{"formula": "zinc blende Si0.5Ge0.5", "sg": "F-43m, no. 216", "case": "Cd substitutional on Si (Cd_Si), ordered alloy, lowest-energy configuration for each charge state", "xc": "r²SCAN", "remark": "the spin is unsure; not checked against measurements", "lowest eigenvalue of the elastic dipole tensor in charge state 0 (positive for lattice expansion) [eV]": 3.5, "median of the three elastic dipole tensor eigenvalues for the defect with charge 0 (positive when the crystal tends to expand) [eV]": 3.5, "largest principal value of the elastic dipole tensor in charge state 0 (positive for lattice expansion) [eV]": 11.0}
{"formula": "YCuAs2", "sg": "P4/nmm, no. 129", "case": "geometry optimized at the r²SCAN level", "xc": "PBEsol", "(ρ₀λ)_a, constant mean free path [×10⁻¹⁶ Ω m²]": 13.7, "resistivity–mean free path product for transport along c, constant-λ approximation [×10⁻¹⁶ Ω m²]": 204, "ρλ product (constant mean free path, from the direction-averaged conductivity) [×10⁻¹⁶ Ω m²]": 19.9}